Simulation summary

formula & case & theory & lowest Wiberg bond order from Ba to water & highest Wiberg bond order from Ba to water \\
\hline
aqueous [Ba(H2O)9]²⁺ & capped square antiprismatic, singlet & ωB97M-V/SMD//B3LYP-D4 with no outer waters & 0.03 & 0.04 \\